Simulation summary

the reaction CH3CH(CH3)OH* → CH3CH(CH2)OH* + H* on Ru(0001) precovered with 5.9 Cl per nm², 1.02 nm² cell
functional: harmonic transition-state theory on RPBE//rev-vdW-DF2
remark: any barrier to entering the layer is left out; may be too fast, as any rise to the separated fragments isn't counted
log10 of the probability of reaction per impinging gas molecule at 300 °C, provided the layer does not block it: -14.3

step Mo((CH$_3$)$_3$CN)2(N(CH$_3$)$_2$)2* ⟶ Mo((CH$_3$)$_3$CN)2(CH$_3$NCH$_2$)(N(CH$_3$)$_2$)* + H* over Mo(110) bearing 4.6 × 10¹⁴ CO cm⁻², surface cell area 1.75 nm²
functional: harmonic transition-state theory on RPBE//rev-vdW-DF2
remark: any barrier to entering the layer is left out; may be too fast, as any rise to the separated fragments isn't counted
log10 of the probability of reaction per impinging gas molecule at 300 °C, provided the layer does not block it: -13.1